Q: What does r²SCAN+rVV10//rev-vdW-DF2 give for CHC(ads) → CH(ads) + C(ads) on Ru(10-15) (remark: not checked against measurements)?
A: The ΔrE for separately adsorbed species is 0.06 eV.

Task: estimate the rev-vdW-DF2 result for the reaction Mo(CH2CHCH2)Cp(CO)2* → Mo(CH2CHCH2)Cp(CO)* + CO* on Mo(321) (remark: this method puts whole depositions too far uphill).
Answer: ΔrE for separately adsorbed species -0.70 eV

Q: What does RPBE//rev-vdW-DF2 give for BBB(ads) → B2(ads) + B(ads) on the Ir(211) surface (remark: not checked against measurements)?
A: The ΔrE for separately adsorbed species is -0.85 eV.

Task: estimate the ωB97M-V//r²SCAN+rVV10 result for the reaction O-H* + SiH(NMe2)3 → O-SiH(NMe2)2* + HNMe2 (SiH(NMe2)3 = tris(dimethylamino)silane) on methylated a-SiO2 slab modeling SiOCH, bearing 2.8 Si-CH3 groups and 1.4 OH groups per nm² (1.45 nm² cell) (remark: not checked against measurements; one patch of a glass that a learned potential made; the slab may have a lower form).
Answer: overall energy change of reaction from isolated reactants to isolated products -1.06 eV

Task: estimate the r²SCAN+rVV10//rev-vdW-DF2 result for the fragmentation of surface-bound SiCl3CH3 into surface-bound CH3 and SiCl3 on the Si-terminated (021) plane of C49-type TiSi2 (a shortest, b longest) (remark: not checked against measurements).
Answer: ΔrE for separately adsorbed species -0.84 eV

Q: What does optB88-vdW//r²SCAN+rVV10 give for the reaction Mo(NMe2)4 → Mo(NMe2)3* + NMe2* (Mo(NMe2)4 = tetrakis(dimethylamido)molybdenum) at a full inhibitor layer of bis(dimethylamino)dimethylsilane (bound by SiMe2(NMe2)2 → SiC4H12N* + C2H6N*; 1.3 per nm²) on clean tungsten (110) surface (1.48 nm² cell) (remark: not checked against measurements; a product has no bond to the surface, and might desorb; the inhibitors move aside, over an unknown barrier)?
A: The ΔE, separated reactants → adsorbed products is 0.72 eV.

Q: What does PBE0-D3(BJ) on r²SCAN+rVV10 geometries give for the reaction Si-N + H2 → Si-H + H-N of one molecule with one Si-N bond in amorphous SiOCN network in which 11% of the atoms are hydrogen (simulation cell Si40O40N18C10H14) (at one 1.77 Å bond picked as typical, with the attacked Si bonded to 1 O, 2 N and 1 C, and the leaving N to 3 Si at angles of 107° and 122° to the bond) (remark: the same calculation in r2SCAN+rVV10 missed its lab check on reaction energies; the glass is a bond-switching model; the attacked bond doesn't fully break)?
A: The energy of the product minus that of the free molecule plus the empty glass is 1.25 eV.

Q: What does r²SCAN+rVV10 give for the reaction MoOCl4* + H2 → MoHCl4(OH)* on amorphous Ta2O5 with 4.7 OH per nm², carrying the product of MoCl5 → MoCl4* + Cl* (with one of the surface's O pulled off it and onto the Mo in the product's settled form) (1.27 nm² cell) (remark: not checked against measurements; one patch of a glass that a learned potential made; the precursor's own reaction is doubtful; the reference surface relaxed to a lower form; the slab has a lower form)?
A: The ΔE, separated reactants → adsorbed products is 0.81 eV.

Q: What does rev-vdW-DF2 give for Zn(C2H5)(hfac)* dissociation to Zn(C2H5)* + hfac* on the (111) face of copper (hfac: hexafluoroacetylacetonate) (remark: this method puts whole depositions too far uphill)?
A: The ΔrE for separately adsorbed species is 0.28 eV.

Q: What does rev-vdW-DF2 give for Rh(C2H4)(CO)2* → Rh(CO)2* + C2H4* on Rh(111) (remark: this method puts whole depositions too far uphill)?
A: The ΔrE for separately adsorbed species is 0.20 eV.

Task: estimate the ωB97M-V//r²SCAN+rVV10 result for the reaction Cl* + H* → HCl(g) (recombinative desorption) at two top atoms that surface each other across a trough (Ga-Cl and N-H) on otherwise clean GaN(10-10) (1.32 nm² cell) (remark: not checked against measurements).
Answer: reaction energy with products at infinite separation 2.91 eV

Q: What does optB88-vdW//rev-vdW-DF2 give for the elementary step MoOI* + * → MoO* + I* on Mo3Si(110) with Si termination (remark: this method puts whole depositions too far uphill)?
A: The ΔrE for separately adsorbed species is 0.56 eV.

Task: estimate the r²SCAN+rVV10 result for the reaction CH2CH(CH3)2* → H* + CH2C(CH3)2(g) (β-hydride elimination; the group's β H atom goes to a surface Si atom that is two bonds from its site) at the two atoms of one dimer (Si-CH2CH(CH3)2 and Si-H) on Si(001)-(2×1) with no spectator adsorbates around the reaction site (2.36 nm² cell) (remark: not checked against measurements; a state with two lone dangling bonds may have a lower, spin-polarized form).
Answer: reaction energy with products at infinite separation 1.70 eV, surface reaction energy excluding product desorption 0.80 eV and energy of desorption of the gaseous product 0.90 eV

Task: estimate the r²SCAN+rVV10//rev-vdW-DF2 result for CH2C(CH)OH(ads) → CH2C(CH)O(ads) + H(ads) on the Ni(111) surface (remark: not checked against measurements).
Answer: ΔrE for separately adsorbed species -0.03 eV